compound	space group	method	heat of formation [eV atom⁻¹]
LiMg₇Hg₂₃BS₃₂	Cm	HSEsol	-0.6
Li4GeSe4	Pnma	r2SCAN+rVV10	-1.1